We ran r2SCAN+rVV10 on a carbon interstitial (C_i) in α-As2Se3 and found that its QTAIM charge of the C atom with the defect in the +2 charge state is -0.82 e, its QTAIM charge of the C atom with the defect in the 0 charge state is -0.98 e, its QTAIM charge of the C atom with the defect in the -1 charge state is -0.99 e and its QTAIM charge of the C atom with the defect in the -2 charge state is -1.06 e.